Computed values

With DFT (r2SCAN), we obtain for a N-on-P substitution adjacent to an O-on-P substitution (N_{P}–O_{P}) in zinc-blende InP (No. 216) (charge +1, Cs symmetry, local vibrational mode: the highest of 6, mainly a stretch of In-N) (remark: the structure may be metastable in r2SCAN) a harmonic wavenumber of 488 cm-1, a vibrational wavenumber in the harmonic approximation using a cell with 64 sites and a single k point of 481 cm-1 and a harmonic LVM frequency (defect nitrogen as ¹⁵N instead of ¹⁴N) of 472 cm-1.
With DFT (r2SCAN), we obtain for an additional hafnium atom in the amorphous W50Si20N30 matrix (relaxation started from the biggest holes in the network, averaged over sites) (remark: this method missed its lab check; a learned potential made the glass; other atoms move most in some hops; some hops end in hardly any well; the glass settled further at some sites; some hops don't start from their lowest state; single hops understate the barrier to diffusion) an Em of the easiest single hop of 1.81 eV and a solution energy at the saddle point of the lowest-barrier hop, relative to bulk Hf of 0.05 eV.
With DFT (r2SCAN), we obtain for an O atom (bonded to 1 Ga and 2 Zn; to 1 Ga and 3 Zn without the defect; 3.27 Å from the defect) at interstitial H (charge +1; as a hydroxyl; nearest metals Zn at 2.4 Å, Ga at 2.7 Å, Zn at 2.8 Å, Ga at 2.8 Å and Zn at 2.9 Å) in amorphous InGaZnO4 with a low mass density of 5.53 g cm⁻³ (remark: not checked against measurements; a learned potential made the glass; without the cell's charged background, about 0.2 eV higher per unit of positive charge; with the core hole its sign may differ) a ΔEB(O 1s, initial state) with respect to the pristine-film O average of 0.07 eV and an initial-state contribution to the O 1s binding energy shift, referenced to the same atom with no defect present of -0.29 eV.
With r2SCAN+rVV10, we obtain for antipolar orthorhombic ZrO2 (space group Pbca) with an anion-site N fraction of 3.12% and a compensating O-site vacancy fraction of 1.56% (constrained to polar-phase (111) (ε_biaxial = 0%), own most stable orientation, Zr32O61N2 per cell) a CN_eff(Zr) of 6.7, an average bond distance of Zr to its bonded neighbors of 2.151 Å, a CN_eff(O) of 3.4, an average bond distance of O to its bonded neighbors of 2.149 Å, a CN_eff(N) of 3.8 and an average bond distance of N to its bonded neighbors of 2.133 Å.
Calculations on the reaction Ru(Me-amd)2(CO)2* → Ru(CH3NC(CH3)NCH2)(Me-amd)(CO)2* + H* on Ru(10-15) precovered with 5.9 O per nm² (1.69 nm² cell, Me-amd: N,N'-dimethylacetamidinate) with harmonic transition-state theory on rev-vdW-DF2 (remark: this method missed its lab check on clean surfaces' barriers; the layer rearranges into a higher form than its reference, and a lower one may exist; the search may have missed a lower arrangement of the layer; may be too fast, as any rise to the separated fragments isn't counted) yield a base-10 logarithm of the forward reaction rate constant in s⁻¹ at 200 °C of 3.0, a base-10 logarithm of the forward reaction rate constant in s⁻¹ at 300 °C of 4.7, a base-10 logarithm of the forward reaction rate constant in s⁻¹ at 400 °C of 6.0 and a log10 of the reactive sticking coefficient at 300 °C, neglecting site blocking by the layer of 0.0.
Calculations on a Si atom (bonded to 3 O at 1.61 to 1.66 Å and 1 Si at 2.35 Å; 1.3 Å from the defect's centre; 2.0 Å into the amorphous SiO2 from the interface) at an O vacancy (charge 0; 1.8 Å into the amorphous SiO2 from the interface) in a stack of single-layer MoS2 with an amorphous SiO2 overlayer with PBEsol ΔSCF on HSE06+D3(BJ) geometries (remark: atoms' shifts narrowly missed their lab check; one small model of the interface; the frozen core made Si's shifts 12% too large in test molecules) yield a defect-induced shift in the Si 2p binding energy of the same atom of -0.76 eV, an initial-state contribution to the Si 2p core-level shift relative to the same atom without the defect of -0.33 eV and a Si 2p chemical shift due to final-state effects, relative to the same atom in the defect-free system of -0.43 eV.
With ωB97M-V//ωB97X-D3(BJ), we obtain for the product complex of the gas-phase ligand exchange Ir(cod)Cp + Al(CH3)3 → Ir(CH3)(cod) + Al(CH3)2Cp (singlet; cod: 1,5-cyclooctadiene) (remark: not checked against measurements) a ΔH(298 K) relative to separated reactants of 17.3 kJ/mol.
With DFT (r2SCAN), we obtain for interstitial He in Ta (Im-3m) (most stable site, He next to 4 Ta) a partial charge on helium from Bader analysis of -0.22 e and a He Bader volume of 3.9 Å3.
Calculations on the etch step (*O)3Si(OH) + HF(g) + NH3(g) → (*O)2SiF(OH) + *OH + NH3(g) (HF breaking the Si-O back bond, with NH3 as the proton's relay) on OH-covered SiO2 (101) surface (α-cristobalite model) with 4.9 (Si-O)3Si-OH groups per nm² (simulation cell with a 1.63 nm² cross-section parallel to the surface) with ωB97M-V//r2SCAN+rVV10 (remark: not checked against measurements; the product is barely a minimum) yield a final-state energy before desorption, relative to the separated reactants of -0.57 eV.
With r2SCAN+rVV10, we obtain for a zero-bias junction of FE Hf0.5Zr0.5O2(001) (Pca2_1) with O-terminated IrO2(100) on both sides (8 cation planes thick, ordered alloy, rutile IrO2 strained to fit the film, abrupt single-domain model, polarization counted from cubic fluorite, with 1/2 O added for each outermost cation at its top interface, polarized toward the top interface, planes counted from the interface that the polarization points away from) (remark: not checked against measurements; an electrode reconstructed) an out-of-plane polar offset Δz(cation–anion) at cation plane 2 of 0.29 Å, an out-of-plane polar offset Δz(cation–anion) at cation plane 3 of 0.32 Å, an out-of-plane polar offset Δz(cation–anion) at cation plane 4 of 0.32 Å, an out-of-plane polar offset Δz(cation–anion) at cation plane 5 of 0.33 Å, an out-of-plane polar offset Δz(cation–anion) at cation plane 6 of 0.34 Å and an out-of-plane polar offset Δz(cation–anion) at cation plane 7 of 0.33 Å.
Calculations on an O atom (bonded to 1 In and 3 Zn; 3.94 Å from the defect) at an O vacancy (charge +2; the missing O was bonded to 2 In, 1 Ga and 1 Zn; nearest metals In at 2.0 Å, Ga at 2.1 Å, In at 2.6 Å, Zn at 2.8 Å and Zn at 3.2 Å) in a-InGaZnO (In:Ga:Zn = 3:1:2) with DFT (r2SCAN) (remark: not checked against measurements; a learned potential made the glass; includes a lasting rearrangement of the glass; without the cell's charged background, about 0.2 eV higher per unit of positive charge; with the core hole its sign may differ) yield a ΔEB(O 1s, initial state) with respect to the pristine-film O average of 0.11 eV and an initial-state contribution to the O 1s binding energy shift, referenced to the same atom with no defect present of 0.23 eV.
With harmonic transition-state theory on rev-vdW-DF2, we obtain for the reaction AlH(CH3)2* → Al(CH3)2* + H* on Al-terminated Al3Ta(110) precovered with 8.6 CH3O per nm² (1.4 nm² cell) (remark: this method missed its lab check on clean surfaces' barriers; the layer has a lower arrangement that the search missed; the surface itself rearranges; the layer rearranges into a higher form than its reference, and a lower one may exist; the barrier may be too low, as DFT didn't follow the whole path; any barrier to entering the layer is left out) a log10 of the reactive sticking coefficient at 300 °C, neglecting site blocking by the layer of -6.9.
Calculations on an O-on-C substitution adjacent to the F interstitial (O_{C}–F_{i}) in 4H-SiC (4H polytype, charge 0, Cs symmetry, local vibrational mode: the only one, an asymmetric Si-O-Si stretch) with DFT (r2SCAN) (remark: may depend on the cell's size and k-points) yield a harmonic ¹⁶O → ¹⁸O isotope shift for the defect O atom of -43.4 cm-1.
Calculations on an O vacancy near the interface of orthorhombic HfO2(100) on amorphous SiO2 (3.0 Å into the orthorhombic HfO2 from interface 1, total charge 0, reaction: among the atoms of the O vacancy + H2, a step that breaks Hf-H and forms Hf-H and Hf-H) with HISS (remark: one path at one site in one model; the start was held apart, and is no minimum; not checked against measurements) yield an EIS − E(site⁰) − E(H2, gas) of -0.47 eV.
Calculations on interstitial O near the interface of SiO2 on 4H-SiC(11-20) (0.0 Å into the amorphous SiO2 from interface 1, bonded to 3 Si at charge +2, bonded to 2 Si at charge -2) with hybrid DFT (HSE06) (remark: one site in one model; a metastable level; includes a wider rearrangement of the stack; the defect moves or rebonds away from this site; its depth differs with its charge; this method missed its lab check) yield an E(+2/+1) − EV in terms of the 4H-SiC valence band edge of 1.35 eV, an energy of the 4H-SiC CBM above the +2/+1 transition level of 1.78 eV, a thermodynamic transition level ε(+2/+1) relative to the valence band maximum of amorphous SiO2 of 3.76 eV, a trap level (+2/+1) below EC of a-SiO2 of 3.71 eV, an E(+1/0) − EV in terms of the 4H-SiC valence band edge of 0.70 eV and an energy of the 4H-SiC CBM above the +1/0 transition level of 2.43 eV.
Calculations on gaseous Mn(NH2)(CO)3⁺ (sextet, cation of: amidotricarbonylmanganese) with ωB97X-D3(BJ) (remark: a ground state's spin is unsure) yield a zero-point vibrational energy (ZPVE) of 1.224 eV.
With optB86b-vdW on r2SCAN geometries, we obtain for a Nb-on-Sc substitution (Nb_{Sc}) in cubic AlSc (No. 221) (remark: not checked against measurements) a solution energy of Nb relative to bulk Nb and bulk Sc of 1.15 eV.
Calculations on a Ga dangling bond with three As back-bonds plus an added Cl atom near the interface between HfO2 and GaAs(110) (in GaAs, 0.9 Å from interface 2 (lower (110) face of GaAs, against HfO2)) with HISS (remark: one site in one model; the site was built around H, so may be tight; a lower structure may be missing; the passivant also bonds to other atoms; not checked against measurements) yield an energy required to remove the Cl atom to a free neutral atom at fixed defect charge 0 of 3.74 eV, a binding energy with respect to free atomic chlorine (positive if favorable) for a Fermi level at the GaAs valence band edge of 2.42 eV, an E_bind(Cl) (isolated-atom reference, exothermic positive, EF at midgap of GaAs) of 3.23 eV and a binding energy with respect to free atomic chlorine for a Fermi level at the GaAs conduction-band edge (positive means favourable) of 3.53 eV.
With hybrid DFT (HSE06), we obtain for Al- and H-doped o-HfO2 (Pca2₁), Al on 6.25% of cation sites and H on 3.12% of anion sites (fully relaxed (zero stress), one Hf30Al2O62H2 SQS realization, single ferroelectric domain, Voigt axes 1 ∥ long lattice vector and 3 ∥ P counted from fluorite) (remark: not checked against measurements) an elastic tensor component C44 of 97 GPa, an elastic tensor component C55 of 74 GPa and an elastic tensor component C66 of 120 GPa.
Calculations on the tetragonal polymorph of HfO2 (P42/nmc) with 6.25% of its cation sites taken by Mg and 6.25% by W (fully relaxed Hf28Mg2W2O64 supercell, one special quasi-random structure) with r2SCAN+rVV10 (remark: not checked against measurements; the tetragonal cell is distorted, and is tetragonal only on average) yield a tr(ε∞)/3 of 4.74.
With DFT (r2SCAN), we obtain for cobalt diffusion in the Rh lattice (remark: this method missed its lab check) an activation energy for diffusion (including any defect formation energy) of 3.44 eV.
With r2SCAN+rVV10, we obtain for one Kr atom in organosilicate glass (SiCOH) with one methyl group to each Si (modelled as Si22C22O33H66) (at one cell's bottleneck, centred 1.63 Å from the nearest atom of the undisturbed glass, closest contact Kr to H 2.71 Å, at the transition state) (remark: the glass is a bond-switching model) an atoms-in-molecules (AIM) charge on krypton of 0.00 e, a maximum displacement d_max of any glass atom of 1.28 Å and a strain energy of the glass network of 0.21 eV.
With DFT (r2SCAN), we obtain for a C-on-O substitution adjacent to a La-on-Hf substitution (C_{O}–La_{Hf}) in baddeleyite-type HfO2 (most stable geometry for each charge state) (remark: its two charges lie on unlike sites or axes; not checked against measurements) a (1-/2-) thermodynamic transition level above the valence band edge of 2.78 eV, a rate of change with pressure of ET − EV for the (-1/-2) level of 26 meV/GPa and a pressure derivative of the (-1/-2) level depth below the conduction-band minimum of -20 meV/GPa.
Calculations on the aqueous cleavage of the Ge-Ge bond of Ge(OGeH3)(GeH3)2-GeH3 (a cluster model of germanium under its native oxide) by F⁻ (explicit solvation by 3 extra waters, 1 molar etchant, direct channel, not via an adduct) with ωB97M-V/C-PCM//B3LYP-D4 (remark: this method missed its lab check; ωB97M-V's barriers for Ge and SiGe are far above those from measured etch rates) yield a maximum Gibbs energy rise from the reactants or any minimum to a later transition state at 25 °C of 123.8 kJ/mol and a base-10 logarithm of the per-bond Eyring rate in s⁻¹ at 25 °C and an etchant concentration of 1 mol L⁻¹ of -8.9.